Computed values

According to PBEsol, Ag4BN2Cl (P4/mmm) has a volume per atom of 15 Å3/atom.
Experimentally, In0.5Ga0.5As (alloy, F-43m) has a band gap of 0.72 eV (polycrystal, 300 K, direct, n = 5e16 to 2.5e18 cm-3, photoconductivity). At the PW91 level, ordered In0.5Ga0.5As (Cm) (Cm chemical order, 44% hetero-pairs) shows a calculated band gap E_g of 0.0 eV.
At the LDA level, cubic CaZrO3 (Pm-3m) shows a calculated band gap E_g of 3.2 eV.
At the PBEsol level, SnCdSeTe (R3m) shows a calculated band gap E_g of 0.0 eV.
At the vdW-DF-cx level, TiMo3CN3 (P3m1) shows a volume per atom of 10 Å3/atom.
At the LDA level, CoNiO2 (P2/m) (+2.4% biaxial strain parallel to (001)) shows a first-shell Co bond distance (max.) of 2.089 angstrom and an ε_zz (z normal to the (001) plane) of -2.021 %.
According to PBE, IrCoNiSi6 (I4mm) (-3% biaxial strain in the (001) plane) has an electronic DOS in a window of about ±0.2 eV centered on the Fermi energy of 0.262 states/eV per atom, an E_strain of 11.84 meV per atom and an average of the two in-plane principal stresses (tension taken as positive) of -4.729 GPa.
At the LDA level, GaAl5P5Sb (Cm) (remark: doubtful) shows a conduction-band effective mass of 0.34 mₑ.